{"formula": "NiAl₂O", "sg": "P4̄m2", "xc": "DFT-r2SCAN", "magnetic moment [μB per atom]": 0.01}
{"formula": "Sr2Bi2O7", "sg": "Imma", "xc": "DFT-r2SCAN", "magnetic moment [μB per atom]": 0.00}
{"formula": "KLiTlMgSbSe₄", "sg": "R3m", "xc": "r2SCAN+rVV10", "magnetic moment [μB per atom]": 0.00}
{"formula": "Ru₂GaGe", "sg": "P4/mmm", "xc": "DFT-r2SCAN", "magnetic moment [μB per atom]": 0.00}
{"formula": "CaZrBi2", "sg": "P-3m1", "xc": "r2SCAN+rVV10", "magnetic moment [μB per atom]": 0.00}
{"formula": "KSc₁₇Se₂₅", "sg": "Cm", "xc": "DFT-r2SCAN", "magnetic moment [μB per atom]": 0.00}
{"formula": "Tm4Ir3Pt9", "sg": "Pm-3m", "xc": "DFT-r2SCAN", "remark": "4f moments left out", "magnetic moment [μB per atom]": 0.00}
{"formula": "HgSnAs₂", "sg": "P4̄m2", "xc": "r2SCAN+rVV10", "magnetic moment [μB per atom]": 0.00}
{"formula": "Ca2Mg4P3Cl3", "sg": "P-3", "xc": "DFT-HSE06", "magnetic moment [μB per atom]": 0.00}
{"formula": "Sr3Sb2O6", "sg": "R-3", "xc": "DFT-r2SCAN", "magnetic moment [μB per atom]": 0.00}
{"formula": "Ca2PaN3", "sg": "Cmcm", "xc": "DFT-r2SCAN", "magnetic moment [μB per atom]": 0.00}
{"formula": "VWHg", "sg": "P4/nmm", "xc": "DFT-r2SCAN", "magnetic moment [μB per atom]": 0.51}
{"formula": "RbBr₃", "sg": "Pnma", "xc": "r2SCAN+rVV10", "magnetic moment [μB per atom]": 0.00}
{"formula": "KLiCuPO₄", "sg": "P1", "xc": "DFT-HSE06", "magnetic moment [μB per atom]": 0.00}
{"formula": "Mg₂Ga₃S₆", "sg": "P1", "xc": "DFT-HSE06", "magnetic moment [μB per atom]": 0.00}
{"formula": "VS", "sg": "P21/m", "xc": "r2SCANh", "magnetic moment [μB per atom]": 0.00}